compound & case & theory & remark & infrared intensity per cell for polarization perpendicular to the surface [km/mol] \\
\hline
α-cristobalite SiO2(101) with a single-silanol density of 4.9 nm⁻² & band of the torsion of OH bonded to Si (one mode per cell) at the reacting site before the step Hf-O-H* + GaMe3 → Hf-O-GaMe2* + CH4 (earlier: HfCl4 binds at O-H and loses Cl as HCl, then H2O replaces the grafted group's Cl with OH, releasing HCl (three times)), 1.6 nm² cell & DFT-PBEsol & not checked against measurements & 4.4 \\